First-principles data

formula, space group, functional, result
PdCl4, Cmmm, r2SCAN+rVV10, net spin moment 0.00 μB/atom
CsCuSe, Cmcm, r2SCAN+rVV10, net spin moment 0.00 μB/atom
RbVTeO6, P1, r2SCAN meta-GGA, volumetric mass density 4.71 g/cm^3; energy relative to competing phases 52 meV atom⁻¹; cohesive energy of the solid 4.58 eV per atom; total DOS at the Fermi energy 0.13 per eV per atom
Na2PdSn3, "P4/mmm, No. 123", r2SCAN+rVV10, "width of the spectral range with hyperbolic behavior 0.31 eV; C* 1; lightness index L* 81; a* (CIE 1976 L*a*b*) 1; b* component in CIE L*a*b* color space -1; minimum principal-axis plasma energy ħω_p,min 2.43 eV"
La4As3, "I-43d, No. 220", r2SCAN+rVV10, E_f -1.55 eV per atom
Ti2WS8, "Pm, No. 6", r2SCAN+rVV10, volume per atom 18.9 A^3/atom
PtBeZn, "P63/mmc, No. 194", r2SCAN meta-GGA, volume per atom 12.4 A^3/atom
P3NS3, "R3, No. 146", r2SCAN+rVV10, volumetric mass density 2.36 g/cm^3; cohesive energy of the solid 3.64 eV per atom
rhodium triphosphide, "Im-3, No. 204", "PBEsol, at 300 K with vibrations", "finite-temperature volume V at 300 K (DFT-PBEsol, vibrations included) 15.99 A^3/atom"
Li2SiF6, Immm, HSE06 hybrid DFT, calculated band gap 9.84 eV
Ta3Au7Cd6, "P4/mmm, No. 123", DFT-LDA, volumetric mass density 15.36 g/cm^3; total DOS at the Fermi energy 0.36 per eV per atom
NaPdH3, "Pm-3m, No. 221", PBEsol with the coupling to phonons, Sommerfeld coefficient 1.83 mJ/(mol K²)
K2OsO2(OH)4, "I4/mmm, No. 139", r2SCAN+rVV10, potential well depth ΔE of the polar state 0.0 meV atom⁻¹; polarization switching barrier 0.0 meV atom⁻¹
RbAgBi3, I4mm, r2SCAN meta-GGA, volume per atom 34.3 A^3/atom
lithium beryllium phosphate, "Pna21, No. 33", "r2SCAN, of the electrons alone, at long wavelengths", birefringence 0.017; index of refraction 1.580
Cs6AuPb8, R-3, r2SCAN meta-GGA, volumetric mass density 6.08 g/cm^3; energy relative to competing phases 66 meV atom⁻¹; cohesive energy of the solid 2.33 eV per atom; total DOS at the Fermi energy 0.66 per eV per atom